{"compound": "GaInO4Zn", "space_group": "P2/m", "system": "Sn(In)-N(O), ordered cation sublattice, In site [6 O, avg. 2.19 Å] and O site [1 Ga + 3 In, avg. 2.15 Å], net moment 1 μB (charge +3) and 2 μB (charge +2), charge +2 in a metastable configuration", "method": "DD-r²SCAN", "remark": "it has rearranged away from the named sites; one charge is never the lowest (negative U); the pair isn't bound at some charges", "generalised configuration coordinate offset ΔQ between the +3 and +2 charge states [amu^½ Å]": 7.26, "maximum atomic displacement between charge states +3 and +2 [Å]": 0.62}
{"compound": "interstitial H near the interface of HfO2 on Si(001)", "system": "0.2 Å into the Si from interface 1, the upper (001) face of Si against HfO2, bonded to 1 O at charge +1, bonded to 2 Hf at charge -1", "method": "HSE", "remark": "one site in one model; one charge is only metastable; its rebonding leaves an atom further out short of a bond; its depth differs with its charge; this method missed its lab check; includes rebonding", "mass-weighted structural difference between the equilibrium geometries in charge states +1 and 0 [amu^½ Å]": 10.7}
{"compound": "oxygen vacancy near the HfSiO4/Si(001) interface", "system": "amorphous HfSiO4 side, 7.1 Å from Si/HfSiO4 interface 1 at the upper Si(001) face, site with 2 Hf and 1 Si as bonded neighbors", "method": "HSE", "remark": "one site in one model; a metastable level; this method missed its lab check; includes rebonding", "mass-weighted structural difference between the equilibrium geometries in charge states +1 and 0 [amu^½ Å]": 8.2}
{"compound": "w-AlN", "system": "Vac(Al)-Mg(Al), total magnetic moment 1 μB for q = +1 and 2 μB for q = 0, metastable configuration at q = 0", "method": "HISS", "remark": "one charge is never the lowest (negative U); the same atoms are lower as another defect; the spin is unsure; may be a broken-symmetry spin state", "generalised configuration coordinate offset ΔQ between the +1 and 0 charge states [amu^½ Å]": 1.48, "maximum atomic displacement between charge states +1 and 0 [Å]": 0.20}